Simulation summary

With r2SCAN with HSE06 band edges, we obtain for Nb on B's site in BN [F-43m] (with the pure elements as reservoirs) (remark: not converged with the cell's size; not checked against measurements) a defect formation enthalpy with the Fermi energy at midgap of 10.09 eV and a most stable charge state with the Fermi level at midgap of 1 e. With r²SCAN, we obtain for a Zn atom (bonded to 4 O; 3.69 Å from the defect) at an O vacancy holding one H (charge +1; as H on metal; the missing O was bonded to 1 In, 1 Ga and 1 Zn; nearest metals Zn at 2.0 Å, Ga at 2.0 Å, In at 2.9 Å, Ga at 3.1 Å and Ga at 3.2 Å) in amorphous In-Ga-Zn oxide (In:Ga:Zn = 1:2:1) (remark: not checked against measurements; a learned potential made the glass; without the cell's charged background, about 0.2 eV higher per unit of positive charge; with the core hole its sign may differ) an initial-state Zn 1s core-level shift (CLS) from the mean Zn binding energy in the defect-free film of 0.47 eV and an initial-state chemical shift of the Zn 1s XPS binding energy from the same atom's defect-free value of 0.15 eV. Calculations on a Ge dangling bond (backed by three Ge) near the interface of GeO2 on Ge(001) (0.9 Å into the Ge from interface 1, total charge 0, reaction: Ge-H + NH3 → Ge-NH2 + H2) with r²SCAN (remark: one path at one site in one model; an end point may not be fully relaxed; not checked against measurements) yield an E_FS − E_IS of 0.22 eV. With ωB97X-D3(BJ), we obtain for the pre-reaction complex of the gas-phase protolysis Ir(CH3O)F5 + CH3OH → Ir(CH3O)2F4 + HF (multiplicity = 4) an Ir-F bond length (bond that breaks during the reaction) of 2.09 Å, a Mayer bond order (MBO) of the Ir–F bond cleaved during the reaction of 0.34, a H-O bond length (bond that breaks during the reaction) of 1.33 Å, a Mayer bond order (MBO) of the H–O bond cleaved during the reaction of 0.36, a r_Ir–O (bond formed during the reaction) of 3.74 Å and an Ir-O Mayer bond order (bond formed by the reaction) of 0.00.